Calculated properties

| crystal | symmetry | theory | result |
|---|---|---|---|
| orthorhombic K8P2Po | Immm | r²SCAN+rVV10 | K 3p orbital occupancy per atom 6.0; occupied K 3p band centre relative to the VBM -14.93 eV; P 3p orbital occupancy per atom 4.8; occupied P 3p band centre relative to the VBM -0.30 eV; Po 6p orbital occupancy per atom 5.3; occupied Po 6p band centre relative to the VBM -2.14 eV |
| tetragonal CoGe2NiSr | I-4m2 | r2SCAN meta-GGA | Co 3d orbital occupancy per atom 7.9; DOS-weighted average of E − EF over occupied Co 3d states -2.17 eV; Ni 3d orbital occupancy per atom 8.9; DOS-weighted average of E − EF over occupied Ni 3d states -2.10 eV; Ge 4s orbital occupancy per atom 1.6; DOS-weighted average of E − EF over occupied Ge 4s states -8.91 eV |